Calculated properties

r2SCAN with semicore states run on reduced-density amorphous InGaZnO4 (ρ = 4.75 g cm⁻³), Ga atom (bonded to 4 O at 1.83 to 1.86 Å), non-defective cell, melt-quench realization 3 (remark: such values missed their lab check; a learned potential made the glass) finished: ⁷¹Ga quadrupolar coupling constant C_Q = 17.2 MHz